Simulation summary

MgZn4S3Se2 (R3m, No. 160) was studied in DFT-PBEsol, where its lattice constant a equals 3.904 Å, its unit-cell edge length c equals 48.07 Å, its ρ_calc equals 4.239 g/cc, its nearest-neighbor distance averaged over all atoms equals 2.355 Å, its smallest first-neighbour distance of zinc equals 2.321 Å and its d_max from Zn to its first coordination shell equals 2.443 Å.